Simulation summary

Crystal  Space group  Method  Remark  Harmonic mean of the directional hole effective masses [m_0]
BaCa2F6  Immm, #71  PBE+D3  doubtful  3.258
TiSn3S7Se  Cm  PBE+D3(BJ)  -  0.657